* Ta₂CuP (P2₁/m): r2SCAN reflectivity at 450 nm 49 %, reflectivity at 550 nm 51 %, reflectivity at 633 nm 52 %, reflectivity at 650 nm 53 %